Calculated properties

hydroxylated α-cristobalite SiO2(101) (single silanols, 4.9 OH/nm²), band of the torsion of OH bonded to Si (one mode per cell) at the reacting site after the step O-H* + SiMe3(OEt) → O-SiMe2(OEt)* + CH4, 1.6 nm² supercell by DFT-PBEsol (remark: not checked against measurements; the product may have lower forms; less sure, as it couples to atoms that were held) => out-of-plane IR intensity per cell 2.0 km/mol
(0001)-oriented α-Al2O3 with a hydroxylated surface (15.3 bridging OH sites/nm²), band of the skeletal bend at CH bonded to two C (mixed with the C-C stretch of CH bonded to two C; bend of CH bonded to two C; the highest in wavenumber of 4 such; one mode per cell) at the reacting site after the step O-H* + SiPh(OMe)3 → O-SiPh(OMe)2* + MeOH, 1.4 nm² supercell by rev-vdW-DF2 (remark: not checked against measurements; the product may have lower forms) => out-of-plane IR intensity per cell 0.7 km/mol
AlN(10-10), clean surface, band of the antisymmetric deformation of CH3 bonded to N (mixed with the umbrella of CH3 bonded to N; 17 modes per cell) at the reacting site after the step Hf(NMe2)4 → Hf(NMe2)3* + NMe2*, 0.9 nm² supercell by DFT-PBEsol (remark: not checked against measurements; the product may have lower forms; rough, from few k-points) => integrated IR absorption intensity per cell, summed over both in-plane polarisations 240 km/mol
clean Si(001)-(2×1) surface, band of the antisymmetric Si-C stretch of C bonded to B and three Si (one mode per cell) at the reacting site after the step BH3(g) → BH2* + H* (at the two atoms of one dimer (bare Si and bare C)), 2.4 nm² supercell by r2SCAN+rVV10 (remark: not checked against measurements; the product may have lower forms; less sure, as it couples to atoms that were held) => out-of-plane IR intensity per cell 0.0 km/mol
clean Si0.25Ge0.75(001)(2×1), band of the antisymmetric C-H stretch of CH3 bonded to Si (2 modes per cell) at the reacting site after the step SiH3CH3(g) → SiH2CH3* + H* (at the two atoms of one dimer (bare Si and bare Si)), 2.5 nm² supercell by rev-vdW-DF2 (remark: not checked against measurements; the product may have lower forms) => out-of-plane IR intensity per cell 3.6 km/mol
bare Ru(0001), band of the rock of CH3 bonded to N (mixed with the antisymmetric deformation of CH3 bonded to N; the highest in wavenumber of 3 such; 4 modes per cell) at the reacting site after the step Ti(NMe2)4 → Ti(NMe2)3* + NMe2*, 1.0 nm² cell by DFT-PBEsol (remark: not checked against measurements; the product may have lower forms) => out-of-plane IR intensity per cell 6.6 km/mol
HfO2(-111) (monoclinic, hydroxylated, terminal OH 2.3/nm², bridging OH 2.3/nm²), band of the antisymmetric Si-C stretch of CH3 bonded to Si (mixed with the rock of CH3 bonded to Si; 2 modes per cell) at the reacting site after the step O-H* + SiMe3(NMe2) → O-SiMe3* + HNMe2, 1.3 nm² supercell by DFT-PBEsol (remark: not checked against measurements; the product may have lower forms; rough, from few k-points) => integrated IR absorption intensity per cell, summed over both in-plane polarisations 11 km/mol
β-Si3N4(0001) with 6.0 NH2 and 6.0 NH per nm², band of the rock of CH3 bonded to N (mixed with the antisymmetric N-C stretch of CH3 bonded to N; the 2nd highest in wavenumber of 3 such; 2 modes per cell) at the reacting site after the step N-H* + HfCp(NMe2)3 → N-Hf(C5H5)(NMe2)2* + HNMe2, 1.5 nm² cell by DFT-PBEsol (remark: not checked against measurements; the product may have lower forms) => out-of-plane IR intensity per cell 1.8 km/mol
Mo(110) with no preadsorbed species, band of the Mo-C stretch of C bonded to three Mo and O (one mode per cell) at the reacting site after the step Ru(dmbd)(CO)3 → Ru(dmbd)(CO)2* + CO* (dmbd = 2,3-dimethylbutadiene), 1.1 nm² supercell by rev-vdW-DF2 (remark: not checked against measurements; the product may have lower forms) => out-of-plane IR intensity per cell 0.2 km/mol
TiN(111), with a full layer of NH in the places of the next N, band of the N-H stretch of weakly hydrogen-bonded NH bonded to three Ti (4 modes per cell) at the reacting site after the step N-H* + MoO2Cl2 → N-MoO2Cl* + HCl, 0.9 nm² cell by r2SCAN+rVV10 (remark: not checked against measurements; an idealized termination; the product may have lower forms) => out-of-plane IR intensity per cell 55 km/mol
Ir(111) with no preadsorbed species, band of the antisymmetric Ru-O stretch of O bonded to Ir and Ru (one mode per cell) at the reacting site after the step RuO4 → RuO3* + O*, 1.0 nm² supercell by rev-vdW-DF2 (remark: not checked against measurements; the product may have lower forms) => out-of-plane IR intensity per cell 0.0 km/mol
amorphous InGaZnO4 surface with 6.9 OH groups per nm², band of the bend of OH bonded to Ga and In (the lower in wavenumber of 2 such; one mode per cell) at the reacting site before the step O-MoO2Cl* + H2O → O-MoO2(OH)* + HCl (earlier: MoO2Cl2 binds at O-H and loses Cl as HCl), 1.2 nm² supercell by rev-vdW-DF2 (remark: not checked against measurements; one small patch, and a learned potential made the glass) => out-of-plane IR intensity per cell 1.9 km/mol
GaAs(110) surface with each top-layer Ga capped by one OH and each top-layer As by one H, band of the symmetric Mo-O stretch of O bonded to Mo (one mode per cell) at the reacting site after the step O-H* + MoO2Cl2 → O-MoO2Cl* + HCl, 1.4 nm² supercell by rev-vdW-DF2 (remark: not checked against measurements; the product may have lower forms) => out-of-plane IR intensity per cell 16 km/mol
otherwise H-terminated Ge(001)-2×1, band of the umbrella of GeH3 bonded to Ge (2 modes per cell) at the reacting site after the step Ge2H6(g) → GeH3* + GeH3* (at the two atoms of one dimer (bare Ge and bare Ge)), 2.6 nm² supercell by DFT-PBEsol (remark: not checked against measurements; the product may have lower forms) => out-of-plane IR intensity per cell 160 km/mol